DFT results

compound	symmetry	case	functional	remark	result
rutile O₂Ti	P4₂/mnm	Ni-for-Ti substitution, charge +1, spin 1/2, about C1 symmetry, nucleus: Ni with 6 O at 1.85 to 1.89 Å, part of the defect, 1.85 Å from the atom with the most spin	HSE06	not checked against measurements; this charge is never the stable one; the ground state is unsure	nuclear quadrupole coupling constant e²qQ/h of ⁶¹Ni -6.65 MHz; electric field gradient asymmetry parameter 0.54
monoclinic ZrO2	P21/c	Ni on Zr's site, charge -1, spin 1/2, about C1 symmetry, nucleus: Ni with 6 O at 1.86 to 2.19 Å, part of the defect and with the most spin	DD-PBE0 on HSE06 geometries	not checked against measurements	nuclear quadrupole coupling constant e²qQ/h of ⁶¹Ni -32.5 MHz